Within DFT (r2SCAN), a (11-20) slab of trigonal CoCu2Al3 (space group No. 156) (film thickness 4.1 Å) is found to have a density of states within about 0.2 eV of the Fermi energy of 0.376 states/eV per atom, a spin polarisation of the electronic states near the Fermi level of -6.28 % and a max. atomic spin moment ms of 1.732 μB. tetragonal Ti4Ru5Sn (space group No. 123) was studied in r2SCAN+D3(BJ)-ATM, where its density of states within about 0.2 eV of the Fermi energy equals 0.182 states/eV per atom. Co2BiO6 (space group P-31m) was studied in DFT (r2SCAN), where its density of states within about 0.2 eV of the Fermi energy equals 0.528 states/eV per atom, its spin polarisation of the electronic states near the Fermi level equals -72.40 % and its max. atomic spin moment ms equals 0.450 μB. Within DFT-PBEsol, a (101) slab of tetragonal Hf4CuGa (space group No. 124) (film thickness 6.1 Å) is found to have a density of states within about 0.2 eV of the Fermi energy of 1.137 states/eV per atom.